a-InGaO (In:Ga = 1:5), Ga atom (bonded to 4 O at 1.85 to 1.88 Å) (the lower in coupling of 2 such), defect-free, melt-quenched sample 5 by HSE06 on r²SCAN geometries (remark: such values missed their lab check; a learned potential made the glass) => ⁷¹Ga QCC (C_Q) 6.7 MHz
a-GaZnO (Ga:Zn = 1:1), Ga atom (bonded to 4 O; 2.07 Å from the defect) at an O vacancy (charge +2; the missing O was bonded to 2 Ga and 1 Zn; nearest metals Ga at 2.0 Å, Ga at 2.1 Å, Zn at 2.5 Å, Ga at 3.3 Å and Ga at 3.4 Å) by LAK on r²SCAN geometries (remark: such values missed their lab check; a learned potential made the glass) => ⁷¹Ga QCC (C_Q) -18.6 MHz
a-GaZnO (Ga:Zn = 5:1), Ga atom (bonded to 5 O; to 4 O without the defect; 2.56 Å from the defect) at interstitial H (charge +1; as a hydroxyl; nearest metals Ga at 2.5 Å, Ga at 2.6 Å, Ga at 2.6 Å, Ga at 2.7 Å and Ga at 3.3 Å) by HSE06 on r²SCAN geometries (remark: such values missed their lab check; a learned potential made the glass; includes a lasting rearrangement of the glass) => ⁷¹Ga QCC (C_Q) -13.7 MHz
a-InGaO (In:Ga = 1:1), Ga atom (bonded to 4 O; 3.72 Å from the defect) at an O vacancy (charge 0; the missing O was bonded to 3 Ga; nearest metals Ga at 1.5 Å, Ga at 1.6 Å, Ga at 2.4 Å, In at 3.4 Å and Ga at 3.4 Å) by LAK on r²SCAN geometries (remark: such values missed their lab check; a learned potential made the glass) => ⁷¹Ga QCC (C_Q) 16.7 MHz